PBEsol gives Cd at the Ca position in CaTl2O4 in Cmcm, No. 63 (1 out of 6) a ΔE_sub of 4.3 eV.
r2SCAN+rVV10 predicts that Ir at the Ca position in CaSnO3 (calcium tin oxide) in R-3, No. 148 (1 out of 8) has a ΔE_sub of 9.1 eV.